Computed values

According to r²SCAN+D3(BJ), RhSn2 (space group I4/mcm) has an electronic density of states near the Fermi level (within about 0.2 eV) of 0.369 states/eV per atom.

At the HISS level, Nd3SnN (space group Pm-3m) shows a theoretical electronic band gap of 0.00 eV.

At the Stillinger-Weber (force field) level, CdHg2ZnTe3S (space group Cm) shows a transverse elastic wave velocity in the polycrystal of 1.672 km s⁻¹ and a Debye temperature derived from elastic moduli of 179.6 K.

At the optB86b-vdW level, 10H-SiC (space group P3m1) shows a theoretical lowest direct bandgap of 3.147 eV. Experiment gives SiC (cubic, F-43m) a smallest direct gap of 6.0 eV (300 K).

At the r²SCAN+D3(BJ)-ATM level, vanadium aluminum carbide MAX phase (-1% uniaxial strain along [11-20]) shows a theoretical electronic band gap of 0.00 eV. Experimentally, unstrained V2AlC (MAX phase, P63/mmc) has a band gap of 0 eV (a metal, no gap).

At the PET-OMat-S (machine-learned potential) level, BaSrNb2O6 (space group Fm-3m) (at 7.5 GPa) shows a lowest zone-center optical phonon frequency (negative if imaginary) of 41.75 cm-1.

At the r²SCAN level, MgAgCu (space group P4/nmm) shows a ρλ along the c-axis of 10.70 10⁻¹⁶ Ω m².

According to r²SCAN+D4, CaMg3Se4 (space group Cm) has an orientationally averaged electronic relative permittivity εr,∞ of 4.140 and a mean long-wavelength refractive index of 2.035.

At the PET-MAD-S 1.6 (machine-learned potential) level, Cu2ZnSnSe4 (space group I-42m) shows an E_f of -0.48 eV per atom. Measurements on Cu2ZnSnSe4 (I-4) find a formation enthalpy of -391.91 kJ/mol (298 K, calorimetry from elements).

At the HSE level, Sr2ZrSnO6 (space group C2/m) shows a theoretical lowest direct bandgap of 5.785 eV.

According to r²SCAN, Mg6Ga3Si2Ge (space group C2) has a volume of 19.3 A^3/atom.

At the GGA-PBEsol level, Heusler GdPd2In (+2% biaxial strain in the (001) plane, other dimensions held) (remark: without LO-TO splitting) shows a maximum zone-center phonon frequency (no LO-TO splitting) of 133 cm-1.